First-principles data

HSE06 gives a sheet of ordered W0.5Mo0.5Se2 (uniaxial strain εyy = +2.4%, y in-plane and ⊥ shortest lattice vector) a theoretical bandgap energy of 1.98 eV.
LDA predicts that AsBiCd2S6 (space group P312) (remark: doubtful: it includes the strain energy of another functional's geometry) has a relative energy vs. the P-31m ordering with 67% heteroatomic pairs of -2.026 meV/atom.
r2SCAN+D3(BJ) predicts that ordered SnS1.5Se0.5 (space group P3m1) (at 1.5 gigapascals) (remark: doubtful) has a ⟨ε∞⟩ of 8.707.
PET-OMAD-S (machine-learned potential) predicts that Al2AsIn6N7 (space group Cm) (under +2.25% shear between [001] and [010]) has a strain-induced change in total energy of 1.025 meV/atom and a shear stress τ of 0.935 GPa.
MACE-MPA-0 (machine-learned potential) gives SrAl2HfO6 (space group P4/mmm) (at 6 GPa) an average volume per atom of 10.0 Å3/atom.
LDA gives Zn2NCl (space group P3m1) (+2% biaxial strain in the (0001) plane) a strain-induced change in total energy of 8.300 meV/atom and an average in-plane normal stress (+ tensile, − compressive) of 4.078 GPa.
PBE predicts that C6Ta2W3Zr (space group Cm) has an enthalpy of formation of -0.29 eV/atom.
PBE gives CoCu5Sn6 (space group P-3m1) (+1% uniaxial strain along [1-100]) an average volume per atom of 19.0 Å3/atom.
rigid-ion Morse (force field) gives ordered Mg0.5Zn0.5O (space group C2/m) (under uniaxial strain of -3.6% in the [100] direction) a strain-induced change in total energy of 10.67 meV/atom and an axial stress under uniaxial loading (tensile positive) of -9.999 GPa.
GFN1-xTB (tight binding) gives GeHfN8Si4 (space group F-43m) a theoretical bandgap energy of 1.76 eV.
CHGNet 0.3.0 (machine-learned potential) gives CuFePt2 (space group Pmmm) (under uniaxial strain of -2% in the [010] direction) an average volume per atom of 13.9 Å3/atom.
PBEsol gives BO4V (space group I-4) (uniaxially strained by +1.6% along [110], zero transverse strain) a total (electronic + ionic) dielectric constant of 7.3.